DFT results

When CoNbTiSi2 (I-4m2, No. 119) is calculated with DFT (LDA), the net magnetization is 0.3 μ_B/atom. When BaNiCu (P-6m2) is calculated with SG4, the cell volume per atom is 22 Å³/atom. When MoZrN (Pmn2_1, No. 31) (with the lattice vectors of TiMoN) is calculated with DFT-r2SCAN, the N(E) within ~0.2 eV of EF is 0.454 states/eV per atom, the directionally averaged bare plasma frequency is 5.029 eV and the orientation-averaged ρλ product is 10.53 10⁻¹⁶ Ω m². We ran DFT-r2SCAN on NbTaCs2O6 (Amm2, No. 38) (remark: doubtful: it includes the strain energy of another functional's geometry) and found that its heat of formation is -2.7 eV per atom. We ran PET-OMat-S (machine-learned potential) on PbAlO3 (P-31m, No. 162) (under uniaxial strain of -0.5% in the [11-20] direction) and found that its E_strain is 0.196 meV per atom and its uniaxial stress σ (positive in tension) is -0.792 GPa. When TiRu3 (Pm-3m) is calculated with GAM, the cell volume per atom is 14 Å³/atom. When tetragonal rutile VO2 (under 2.5 GPa pressure) is calculated with PBEsol+DMFT, the maximum long-time d-shell magnetic moment in the paramagnetic phase is 0.634 μ_B, the highest instantaneous on-site magnetic moment of the d electrons is 1.571 μ_B and the quasiparticle mass enhancement is 1.995. When Pb3Lu6O2 (I4/mmm, No. 139) is calculated with DFT-HSE06, the heat of formation is -1.4 eV per atom. When Rh2MgCaN2 (P4/mmm, No. 123) is calculated with HSEsol, the N(E) within ~0.4 eV of EF is 0.364 states/eV per atom and the frequency of the highest optical mode at Γ in the computed cell is 863.9 1/cm. We ran r²SCANh on K2ClBr (P4/mmm, No. 123) and found that its theoretical lowest direct bandgap is 6.020 eV. When NaAlTe2 (I4/mcm) is calculated with DFT-r2SCAN, the cell volume per atom is 29 Å³/atom. When Cu3MgB (P6_3/mmc, No. 194) is calculated with DFT-r2SCAN, the cell volume per atom is 12 Å³/atom. When Ga4AlBN6 (R3) (-2% uniaxial strain along [0001]) is calculated with DFT-r2SCAN (remark: without LO-TO splitting), the highest Γ-point phonon frequency is 822 1/cm. When Ga2SSe2 (Imm2, No. 44) (+2% biaxial strain parallel to (001), zero out-of-plane strain) is calculated with DFT-r2SCAN, the mean nearest-neighbour distance is 2.314 angstrom, the shortest bond length from S to its first coordination sphere is 2.221 angstrom and the longest S–X distance (X = first-shell neighbor) is 2.221 angstrom. We ran DFT-r2SCAN on Mg3Cu2Ag3 (P-62m) and found that its N(E) within ~0.2 eV of EF is 0.312 states/eV per atom. When half-Heusler PtTiGe (under 3 GPa pressure) is calculated with DFT-r2SCAN, the lowest zone-centre optic mode frequency (negative when imaginary) is 203.8 1/cm, the isotropic average of the lattice thermal conductivity tensor at 300 K is 30.27 W m-1 K-1 and the average lattice thermal conductivity of the isotopically pure crystal at 300 K is 31.27 W m-1 K-1.